{"compound": "RbCl", "space_group": "Pm-3m", "method": "r2SCAN+rVV10", "computed least direct gap [eV]": 5.95, "experiment": "RbCl (rocksalt, Fm-3m): band gap 8.2 eV (80 K, direct, Γ15(3/2)-Γ1 interband threshold, optical absorption)"}
{"compound": "Ho3Ta2B10", "space_group": "P6/mmm", "method": "DFT-PBE", "remark": "4f moments left out", "net moment [μB per atom]": 0.00}
{"compound": "Cs2UO4", "space_group": "I4/mmm", "method": "r2SCAN+rVV10", "density [g/cm³]": 6.65, "energy above competing phases [meV/atom]": -118, "cohesive energy [eV/atom]": 5.59, "experiment": "density 6.57 g/cm³ (ceramic, 298 K, theoretical density from X-ray lattice parameters, hot-pressed sample, powder XRD)"}
{"compound": "Na3RhF6", "space_group": "Fddd", "method": "DFT-r2SCAN", "volume [Å³ per atom]": 13.3}
{"compound": "Sr3GaN3", "space_group": "P6_3/m", "method": "DFT-PBE", "density [g/cm³]": 4.55, "energy above competing phases [meV/atom]": -39, "cohesive energy [eV/atom]": 3.95, "experiment": "density 4.616 g/cm³ (hexagonal, 235 K, X-ray density)"}
{"compound": "LiOH", "space_group": "Ama2", "method": "DFT-HSE06", "computed least direct gap [eV]": 6.56, "density [g/cm³]": 1.71, "energy above competing phases [meV/atom]": 11, "experiment": "LiOH (P4/nmm): density 1.46 g/cm³"}
{"compound": "Li5Mn3N6", "space_group": "P31m", "method": "DFT-r2SCAN", "largest atomic moment [μB]": 2.62, "magnetisation [T]": 0.78, "size of the spin polarisation at Fermi level [%]": 99, "lead of parallel spins over the best other order [meV per magnetic atom]": 6.7}
{"compound": "ordered Ta1.5Nb0.5S", "space_group": "P4mm", "method": "r2SCAN+rVV10", "energy of formation [eV per atom]": -0.74}
{"compound": "FeAsO4", "space_group": "P3121", "method": "DFT-r2SCAN", "computed band gap [eV]": 2.56}
{"compound": "NaMgScF6", "space_group": "R3", "method": "r2SCAN+U", "density [g/cm³]": 2.88}
{"compound": "AgSiAs", "space_group": "R3m", "method": "r2SCAN+rVV10", "volume [Å³ per atom]": 22.7}
{"compound": "La3Pt4Ge4", "space_group": "Immm", "method": "r2SCAN, from the Fermi surface", "mean plasma frequency [eV]": 3.52}
{"compound": "RbFeF3", "space_group": "I4/mcm", "method": "DFT-r2SCAN", "largest atomic moment [μB]": 3.37, "magnetisation [T]": 0.00, "lead of parallel spins over the best other order [meV per magnetic atom]": -49, "experiment": "RbFeF3 (Pm-3m): ordered moment 4.6 μB (for Fe); RbFeF3 (phase not stated): saturation moment per atom 0.103 μB (1.46 K, weak spontaneous moment)"}
{"compound": "Li2Ag2O3", "space_group": "I-4m2", "system": "bands: r2scan", "method": "DFT-r2SCAN", "width of the frontier d band [eV]": 1.54, "strongest hopping in the frontier d bands [eV]": 0.165, "dimensions in which the strong hoppings join the ions": 2, "spread of the frontier d orbitals' levels [eV]": 0.00}
{"compound": "K3NaW2Tc2O12", "space_group": "I-42d", "method": "r2SCAN+rVV10", "volume [Å³ per atom]": 11.9}
{"compound": "VN2Br2", "space_group": "Immm", "method": "HSE06+D3", "energy of formation [eV per atom]": -0.83}
{"compound": "AcSbTe", "space_group": "Pnma", "system": "pair: Sb Te", "method": "PET-MAD, in a cluster expansion on structures that the potential relaxed and DFT didn't", "remark": "or higher", "temperature of full disorder by a learned potential's cluster expansion [K]": 4000}
{"compound": "KAuTe", "space_group": "Pmma", "method": "rev-vdW-DF2", "density [g/cm³]": 5.65}
{"compound": "Ca4BiBr5", "space_group": "C2/m", "method": "r2SCAN+rVV10", "remark": "the crystal is unstable", "energy to give off solid Br [eV per Br atom]": 3.39}
{"compound": "Gd2BeO4", "space_group": "P2_1/c", "method": "DFT-r2SCAN", "energy of formation [eV per atom]": -3.46}
{"compound": "CaMn2Sb2", "space_group": "P-3m1", "method": "DFT-r2SCAN", "density [g/cm³]": 4.95, "cohesive energy [eV/atom]": 3.37}
{"compound": "WF3", "space_group": "Im-3", "method": "r2SCAN+U+rVV10", "net moment [μB per atom]": 0.00}
{"compound": "EuRh2Be2", "space_group": "I4/mmm", "method": "DFT-r2SCAN", "net moment [μB per atom]": 0.00}
{"compound": "TiP2", "space_group": "Pnma", "system": "compare: mixture", "method": "RPBE against the same mixture", "energy in RPBE above the mixture of its competing phases [meV per atom]": -4}
{"compound": "SbSF", "space_group": "P2_1", "method": "r2SCAN+D4", "net moment [μB per atom]": 0.00}
{"compound": "CdCr(BF4)2", "space_group": "P-1", "method": "r2SCAN+rVV10", "volume [Å³ per atom]": 14.3}
{"compound": "TlPdCrF6", "space_group": "F-43m", "method": "the learned potential PET-OMATPES, at its own relaxed structure and not DFT's", "volume in a learned potential, at its own relaxed structure [Å³ per atom]": 15.33, "formation energy in a learned potential, at its own relaxed structures [eV per atom]": -2.275, "energy above rivals in a learned potential, at its own relaxed structures [meV per atom]": 46}
{"compound": "Cs2HgAsBr6", "space_group": "Fm-3m", "method": "r2SCAN+rVV10", "volume [Å³ per atom]": 33.8}
{"compound": "Na2WTcO6", "space_group": "C2/m", "method": "r2SCAN+U", "net moment [μB per atom]": 0.00}
{"compound": "BiCoF6", "space_group": "P2/c", "system": "transition: Néel", "method": "r2SCAN+U fit to orders", "mean-field Néel temperature by the fit to orders [K]": 50, "Curie-Weiss temperature by the fit to orders [K]": -60, "magnon bandwidth by the fit to orders [meV]": 7, "magnon speed by the fit to orders [km/s]": 5.4}
{"compound": "yavapaiite-type BaZr(PO4)2", "method": "DFT-r2SCAN", "energy of formation [eV per atom]": -3.08}
{"compound": "SrCrO4", "space_group": "I4_1/a", "method": "DFT-PBE", "density [g/cm³]": 3.93, "energy above competing phases [meV/atom]": 25, "cohesive energy [eV/atom]": 5.44, "experiment": "SrCrO4 (P21/c): density 3.89 g/cm³ (288 to 298 K)"}